According to optB86b-vdW, Cd5Al3 in Amm2 (-0.5% biaxial strain in the (001) plane) has a density of states within about 0.2 eV of the Fermi level of 0.361 states/eV per atom. At the PET-OMat-S (machine-learned potential) level, Mn2TlS2 in I4/mmm (remark: doubtful: it relaxed to a cell whose proportions differ from the given one's by over 8%) shows a lowest optical phonon at the zone centre (negative if imaginary) of 30.31 cm⁻¹.